Calculated properties

1. ReO3-type ZrCaF6: an optimally tuned hybrid (PBE-based) tuned share of exact exchange at short range 45.7 %, spread of the Wannier function that it's tuned on 0.60 Å²